Calculations on monoclinic ordered Sc0.625Al0.375N (P2/m) (Pm ordering, 54% unlike pairs) with optB88-vdW (remark: doubtful: it includes the strain energy of another functional's geometry) yield an energy relative to the Pm ordering with 33% unlike pairs of 52.59 meV atom⁻¹.
Calculations on InGa3N4 (Pmn21) with PBEsol yield a volume of 12.3 Å³ per atom.
With PBEsol, we obtain for Ni2AuAg (Pmm2) a volume of 13.8 Å³ per atom.
With LDA, we obtain for orthorhombic PdNi3 (Pmmm) a near-Fermi-level density of states (DOS, window half-width ≈ 0.2 eV) of 1.684 states/eV per atom, a Fermi velocity averaged over the Fermi surface of 2.161 10⁵ m/s, a spin polarisation of the electronic states near the Fermi level of -74.65 % and a maximum local spin moment of 0.663 μ_B.